Calculated properties

* Fe6CoNi5 (P2/m), at 6 gigapascals: DFT (PBEsol) net magnetic moment 1.61 μB/atom
* Mn3N (P6_322), +1.6% equibiaxial strain in (10-10): HSE06 hybrid DFT net magnetic moment 2.50 μB/atom
* TiPt2Al4 (R-3m): vdW-DF-C09 net magnetic moment 0.06 μB/atom
* Gd2MoO6 (I-42m): r2SCAN meta-GGA net magnetic moment 1.56 μB/atom